Sc5SbSe4 (space group Immm) was studied in phonons alone in r2SCAN, at 300 K, where its r2SCAN electron mean free path at 300 K equals 2.5 nm.